First-principles data

## LiCaGa [P-6m2]
DFT-LDA results
density of states within about 0.2 eV of the Fermi level: 0.837 states/eV per atom